Calculated properties

SrCu2O2 (I41/amd), +2.25% uniaxial strain along [110] by HSE06 => average volume per atom 15.0 Å3/atom
C11b PdTi2, strained +2.25% in shear between [100] and [001] by PBEsol => density of electronic states g(E) within roughly 0.2 eV on either side of the Fermi level 0.621 states/eV per atom, mean carrier speed at the Fermi energy 4.231 10⁵ m/s, E_strained − E_unstrained 2.186 meV atom⁻¹, τ 2.067 GPa
Ge4Pt (P3_121, No. 152) by PBEsol => average volume per atom 17.8 Å3/atom
BaFLuTe2 (P4/mmm, No. 123) by WC => average volume per atom 29.8 Å3/atom
Cu2O4ScY (P-3m1, No. 164), (0001)-plane biaxial strain: -2.4% by HSE06 => calculated lowest direct bandgap 3.980 eV
CeZnIn (P63/mmc), +1.5% biaxial strain in the (11-20) plane by HSE06 (remark: doubtful: the cells may be in different spin or electronic states, so their differences needn't come from the stated change) => net magnetic moment μ 0.47 μB/atom
A15 Cr3Ge, (111)-plane biaxial strain: -3% by MS-B86bl => calculated E_g 0.00 eV; vs observed: unstrained Cr3Ge (A15, Pm-3n): band gap 0 eV (a metal, no gap)
CoNi3 (P6_3/mmc, No. 194), (0001)-plane biaxial strain: +2.4% by r²SCAN => average volume per atom 10.9 Å3/atom